{"formula": "bare Pnma-NiSi(010) (shortest cell edge along b)", "case": "surface Ni atom (bonded to 4 Si, and to Cl and W of the adsorbate; 0.4 Å above the adsorbate-free surface's top heavy atom) beside reacted WCl6 (split into Cl4W (on Ni and Si) and 2 × Cl (on Si)), surface coverage 0.89 nm⁻²", "xc": "r²SCAN ΔSCF on r²SCAN+rVV10 geometries", "remark": "its lab check passed, but had no case like this; the thin slab distorts; the surface is metastable, as it has a lower form; other products may be lower", "Ni 2p3/2 core-level shift with respect to the substrate line [eV]": -0.74, "Ni 2p3/2 CLS in the initial-state approximation, relative to the substrate peak [eV]": -0.57, "final-state relaxation term in BE(Ni 2p3/2) − BE(substrate Ni 2p3/2) [eV]": -0.17}